First-principles data

Calculations on TiS3 (Cmcm, orthorhombic) with r²SCAN+rVV10 shifted to the HSE06 gap yield a direct absorption at 589 nm of 10 per μm.
Calculations on the 193Ir Mössbauer spectrum of La6IrPd3 (P21/c, monoclinic) with r²SCAN yield a quadrupole splitting (Ir) of 2.23 mm/s, a field gradient Vzz (Ir) of 14.3 ×10²¹ V/m² and a field gradient's asymmetry (Ir) of 0.27.
With G₀W₀@r²SCAN, we obtain for Pb2VO2(SeO3)2Cl (P21, monoclinic) (r2SCAN-optimized structure) a theoretical least direct gap of 3.08 eV.
Calculations on Fe2NiAl4 (I4/mmm, tetragonal) with r²SCAN + spin-orbit coupling yield an orbital moments (spins along c, Fe) of 0.042 μB and an orbital moments (spins along a, Fe) of 0.041 μB.
Calculations on CaYCuTe2Se (Cmcm, orthorhombic) with HSE06 + spin-orbit coupling yield a undoped Seebeck coefficient with scattering by density of states (900 K) of 29 μV/K.
Calculations on an Al substitutional on Sn in ZnSnF6 (R-3, rhombohedral) (at the defect's most favorable μ limit) with r²SCAN with HSE06 band edges (remark: further charges may be stable) yield a formation energy with Fermi level at valence band top (charge 0) of 1.33 eV.
Calculations on CaMgO2 (Pmmn, orthorhombic) with r²SCAN yield a hole polaron mass of 6.2 m_e.
With r²SCAN with HSE06 band edges, we obtain for an O self-interstitial in Ca3TeO6 (P21/c, monoclinic) a transition level above valence band (+2/+1) of 0.39 eV.